First-principles data

According to r2SCAN meta-GGA, KGaF4 (Pnma, #62) has an electrons per atom (filled shells, F 2p) of 5.7 and a band centre from the valence band top (filled shells, F 2p) of -1.25 eV.

At the r2SCAN meta-GGA level, V6Mo5Ir (Immm, #71) shows an electrons per atom (filled shells, V 3d) of 3.9, a band centre from the Fermi level (filled shells, V 3d) of -1.93 eV, an electrons per atom (filled shells, Mo 4d) of 5.4, a band centre from the Fermi level (filled shells, Mo 4d) of -2.34 eV, an electrons per atom (filled shells, Ir 5d) of 7.8 and a band centre from the Fermi level (filled shells, Ir 5d) of -3.87 eV.

According to r2SCAN meta-GGA, LaNiGa (Pnma) has an electrons per atom (filled shells, La 5d) of 2.4, a band centre from the Fermi level (filled shells, La 5d) of -2.30 eV, an electrons per atom (filled shells, La 4f) of 0.2, a band centre from the Fermi level (filled shells, La 4f) of -1.47 eV, an electrons per atom (filled shells, Ni 3d) of 8.8 and a band centre from the Fermi level (filled shells, Ni 3d) of -1.82 eV.

According to r2SCAN meta-GGA, W7Co6 (R-3m, #166) has an electrons per atom (filled shells, W 5d) of 5.0, a band centre from the Fermi level (filled shells, W 5d) of -3.17 eV, an electrons per atom (filled shells, Co 3d) of 7.8 and a band centre from the Fermi level (filled shells, Co 3d) of -2.33 eV.